crystal, symmetry, method, ΔEf [eV per atom]
cubic Cu3 Ni1, Fm-3m, r2SCAN meta-GGA, 0.1